First-principles data

According to r2SCAN meta-GGA, the (001) surface of Zr2CrN3 [Immm] (9.3 Å film) has a total magnetic moment per atom of 0.54 μB per atom.
According to DFT (PBEsol), HoOH [F-43m] has a total magnetic moment per atom of 1.33 μB per atom.
According to DFT (PBEsol), MgFe2 [P6_3/mmc] has a total magnetic moment per atom of 1.09 μB per atom.
According to HSE06 hybrid DFT, the (11-20) CoNi3Cu2 surface [P3m1] (3.7 Å thick film) has a total magnetic moment per atom of 0.78 μB per atom.
According to rVV10, a sheet of CdI2-type VBr2 [P-3m1] (1 layer) (remark: not the ground state) has a total magnetic moment per atom of 1.00 μB per atom.
At the DFT (PBEsol) level, the (100) DyCo2Si2 surface [I4/mmm] (3.8 Å thick film) shows a total magnetic moment per atom of 0.93 μB per atom.
At the HSE03 level, the (001) NaMoF6 surface [Fm-3m] (4.2 Å thick film) shows a total magnetic moment per atom of 0.12 μB per atom.
According to r2SCAN meta-GGA, Hf6MnAsP [P-6] has a total magnetic moment per atom of 0.22 μB per atom.
At the HISS level, the (0001) Fe6Ga surface [R-3m] (11.4 Å thick film) (remark: doubtful: the cells may be in different spin or electronic states, so their differences needn't come from the stated change) shows a total magnetic moment per atom of 2.51 μB per atom.
At the HSE06 hybrid DFT level, the (110) Hf5Fe4Al surface [P4/mmm] (8.8 Å thick film) shows a total magnetic moment per atom of 0.36 μB per atom.
According to HSE12s, a (10-11) surface slab of CoNi2Al2 (thickness ≈ 9 Å, indices referred to the ordered cell) has a total magnetic moment per atom of 0.69 μB per atom.
At the DFT (PBEsol) level, the (11-20) BaMoF6 surface [R-3m] (7.5 Å thick film) shows a total magnetic moment per atom of 0.25 μB per atom.
According to HSE06 hybrid DFT, the (001) face of TlMnCl3 (thallium manganese chloride) [Pnma] (7.2 Å thick film) has a total magnetic moment per atom of 1.00 μB per atom.
At the HSE06 hybrid DFT level, the (010) TlNi3O6 surface [C2/m] (8.4 Å thick film) shows a total magnetic moment per atom of 0.10 μB per atom.
At the HSE12s level, Ni4Cu [I4/m] (remark: doubtful: the cells may be in different spin or electronic states, so their differences needn't come from the stated change) shows a total magnetic moment per atom of 0.76 μB per atom.
According to MGGAC, Fe5Rh [C2/m] has a total magnetic moment per atom of 2.49 μB per atom.